According to r²SCAN+rVV10, Hf(OEt)4 adsorbed on bare Ru(0001) (molecular adsorption, coverage 0.63 nm⁻²) has a net Bader charge on the adsorbate of -0.16 e and a work function change on adsorption of -1.17 eV. According to LC-ωPBE-D3(BJ)/SMD//B3LYP-D4, the aqueous reaction Si(OH)3(OCH3) + H2O → CH3OH + Si(OH)4 (undissociated molecules at 1 mol/L in pure water, no explicit solvent) (remark: checked against only a few measurements) has a Gibbs energy of reaction at 25 °C of -9.3 kJ/mol. According to optB88-vdW//rev-vdW-DF2, the reaction acac* + HI* → Hacac* + I* on Rh(111) (Hacac: acetylacetone (enol), acac: acetylacetonate) (remark: not checked against measurements) has a reaction energy (each species adsorbed separately) of -1.82 eV. At the r²SCAN + spin-orbit coupling + Boltzmann transport with a constant mean free path level, rock-salt SnP (space group Fm-3m) (r2SCAN structure) (remark: the same calculation in r2SCAN missed its lab check) shows an apparent carrier density from the size of the mean Hall coefficient at 295 K of 2.64 ×10²² cm⁻³ and a Hall mobility at 295 K per nm of mean free path of 2.58 cm²/(V s). At the rev-vdW-DF2//r²SCAN+rVV10 level, methoxo(methyl)bis(methylcyclopentadienyl)hafnium adsorbed on a full inhibitor layer of acetic acid (bound by AcOH + OH* → C2H3O2* + H2O; 6.7 per nm²), less one molecule per cell, on a-HfO₂ (6.7 OH/nm²) (in-plane cell area 1.19 nm²) (remark: not checked against measurements; one patch of a glass that a learned potential made) shows a molecular adsorption energy (negative if bound) of -0.69 eV. According to RPBE//r²SCAN+rVV10, the ligand transfer F* + AlCl(CH3)2 → Cl* + AlF(CH3)2, which hands Cl to a top Sc atom (originally bonded to 5 F) on ScF3(100) at its fivefold site (1.62 nm² cell) (remark: r2SCAN+rVV10 missed its lab check on barriers; a lower path may exist; no saddle was found) has an activation barrier (from the adsorbed state) of 1.01 eV. According to rev-vdW-DF2, adsorbed SiH₄ + adsorbed Cl → adsorbed SiH₃ + adsorbed HCl on Si-terminated Mo₃Si(110) (remark: not checked against measurements) has a reaction energy (each species adsorbed separately) of 1.00 eV. According to r2SCAN, an O atom (neighbours Zn at 1.80 Å (which has 3 O), Zn at 1.84 Å (3 O), In at 2.13 Å (6 O); 3.55 Å from the defect) at an O vacancy holding one H (charge +1; as H on metal; the missing O was bonded to 2 In and 1 Zn; nearest metals In at 1.7 Å, In at 2.4 Å, Ga at 3.1 Å, Zn at 3.3 Å and In at 3.6 Å) in low-density a-InGaZnO₄ model with ρ = 4.75 g·cm⁻³ (remark: not checked against measurements; a learned potential made the glass; without the cell's charged background, about 0.2 eV higher per unit of positive charge; with the core hole its sign may differ) has an initial-state O 1s binding-energy shift (relative to its element's mean in the defect-free film) of 0.01 eV and an initial-state O 1s binding-energy shift (relative to the same atom without the defect) of 0.70 eV. At the RPBE level, Co(0001) with 1/4 ML of substitutional Zr in the topmost layer (remark: the added element's arrangement is assumed) shows a work function of 3.35 eV. At the scalar-relativistic r²SCAN level, an isolated pair of neutral O and Ni atoms (lowest electronic state found, relative to the separate atoms) (remark: not checked against measurements) shows an interaction energy (0.125 Å apart) of 10764.5 eV, an interaction energy (0.15 Å apart) of 7771.6 eV, an interaction energy (0.2 Å apart) of 4398.8 eV, an interaction energy (0.25 Å apart) of 2723.2 eV, an interaction energy (0.3 Å apart) of 1813.0 eV and an interaction energy (0.35 Å apart) of 1264.6 eV. According to HISS + transition-state theory with a kT/h prefactor, a threefold-coordinated Si with two C and one N neighbours and an unpaired dangling bond, near the nitrided SiO2/4H-SiC(11-20) interface (0.6 Å into the 4H-SiC from interface 1, total charge 0, reaction: Si-H → bare Si + H in a nearby bond) (remark: one path at one site in one model; the bonds that change differ from those named; the same calculation in HSE06 missed its lab check) has a log10 of the zero-point-corrected forward rate per second (at 125 °C) of -30.7, a log10 of the zero-point-corrected forward rate per second (at 400 °C) of -12.6, a log10 of the zero-point-corrected reverse rate per second (at 125 °C) of 5.3 and a log10 of the zero-point-corrected reverse rate per second (at 400 °C) of 8.6. According to ωB97M-V//r²SCAN+rVV10, the reaction O-HfCl3* + glycol → O-HfCl2(OCH2CH2OH)* + HCl (co-reactant's ligand exchange; following O-H* + HfCl4 → O-HfCl3* + HCl; the grafted Hf is bonded to one O and one OH of the surface) on OH-terminated α-cristobalite SiO₂(101), 4.9 single SiOH/nm² (in-plane supercell area 1.63 nm²) (remark: not checked against measurements) has an adsorption energy before reaction (negative if bound) of -1.57 eV, a reaction energy (from the separated reactants to the separated products) of -0.33 eV, a reaction energy (from the separated reactants to the separated products, at the best site found) of -0.70 eV, a reaction energy (from the separated reactants to the adsorbed products, before desorption) of -0.71 eV and a desorption energy of the gaseous product of 0.37 eV.